DFT results

formula  symmetry  theory  calculated band gap [eV]
AgScMo2O8  P-3m1  hybrid DFT (HSE06)  4.46
Y2AuZn3  Fmmm  DFT (r2SCAN)  0.00
CsFeBP3O11  Pnma  hybrid DFT (HSE06)  4.15
Sc3Nb2WC6  C2/m  DFT (r2SCAN)  0.00
CeAgPb  P63mc  DFT (r2SCAN)  0.00
YPuAs2  R-3m  DFT (r2SCAN)  0.00
MgPdBi  F-43m  DFT (r2SCAN)  0.00